DFT results

Calculations on interstitial F at the Σ11 (113)[1-10] symmetric tilt grain boundary in L12 Al3Sc (areal solute density 0.9 atoms/nm²) with DFT-PBEsol (remark: not checked against measurements) yield a segregation energy from the same sort of site in bulk Al₃Sc (negative if bound) at the most stable site of -1.17 eV. With optB88-vdW//rev-vdW-DF2, we obtain for *Ta(NH)Br₂ → *Ta(HBr)NBr on ε-TaN(101̄1) (N-terminated) (remark: the same calculation in rev-vdW-DF2 missed its lab check; only an estimate, as no saddle converged) an activation energy from the adsorbed reactant of 2.55 eV.